compound; space group; case; theory; remark; result
Ca3YZr2N6; C2/m; (0 1 0) slab, 15.1 Å thick film; r2SCAN+D3(BJ); -; electronic density of states near the Fermi level (within about 0.2 eV) 0.451 states/eV per atom
Sr2Ag; Pnma; (1 0 0) slab, 8.8 Å thick film; PBEsol; -; electronic density of states near the Fermi level (within about 0.2 eV) 0.781 states/eV per atom
YSc4; I4/m; (1 1 0) slab, 5.2 Å thick film; TM; -; electronic density of states near the Fermi level (within about 0.2 eV) 2.545 states/eV per atom
Ca3Ga4Si2; C2/m; (0 0 1) slab, 16.5 Å thick film; r2SCAN+D3(BJ)-ATM; -; electronic density of states near the Fermi level (within about 0.2 eV) 0.252 states/eV per atom
Pd2Ge3; Pnma; (0 0 1) slab, 6.3 Å thick film; PBEsol; -; electronic density of states near the Fermi level (within about 0.2 eV) 0.505 states/eV per atom
Co2Ni; I41/amd; (001) surface, 20.7 Å film; BEEF-vdW; -; "electronic density of states near the Fermi level (within about 0.2 eV) 1.060 states/eV per atom; spin polarization near E_F -75.70 %; largest atomic spin magnetic moment 1.881 μB"
MoCoNi2; -; film, in (001) orientation,, ~8 Å thick ({0001} of the parent hexagonal lattice); BEEF-vdW; -; electronic density of states near the Fermi level (within about 0.2 eV) 0.864 states/eV per atom
MgTaGe; -; film, in (001) orientation,, thickness ≈ 14 Å, indices referred to the ordered cell, Cd substituted for the outermost Mg; HSE06; -; electronic density of states near the Fermi level (within about 0.2 eV) 0.442 states/eV per atom
Pd4NiAl5; P4/mmm; (1 1 0) slab, 4.2 Å thick film; HSE06; -; electronic density of states near the Fermi level (within about 0.2 eV) 0.412 states/eV per atom
TiAuAl; -; film, in (11-20) orientation,, with a thickness of about 9 Å; MVS; -; electronic density of states near the Fermi level (within about 0.2 eV) 0.909 states/eV per atom
AgCuSb; P4/nmm; (0 0 1) slab, 12.6 Å thick film; vdW-DF3-opt2; doubtful; electronic density of states near the Fermi level (within about 0.2 eV) 0.461 states/eV per atom
Hf3VS2Se6; Cm; isolated sheet, layer number N = 1; rVV10; -; "electronic density of states near the Fermi level (within about 0.2 eV) 0.425 states/eV per atom; spin polarization near E_F 84.88 %; largest atomic spin magnetic moment 1.220 μB"
Pd2Ni2AgIn5; P3m1; (11-20) surface, 8.8 Å film; optPBE-vdW; -; electronic density of states near the Fermi level (within about 0.2 eV) 0.561 states/eV per atom
CeFe2P2; I4/mmm; (1 0 0) slab, 7.6 Å thick film; PBEsol; -; electronic density of states near the Fermi level (within about 0.2 eV) 1.109 states/eV per atom
Y3ScAg2; P4/mmm; (1 1 0) slab, 10.1 Å thick film; HSEsol; -; electronic density of states near the Fermi level (within about 0.2 eV) 0.749 states/eV per atom
Hf5TaC6; -; (010) film, about 15 Å thick ({110} on the underlying cubic axes), with Ge for the outermost C; HISS; -; electronic density of states near the Fermi level (within about 0.2 eV) 0.231 states/eV per atom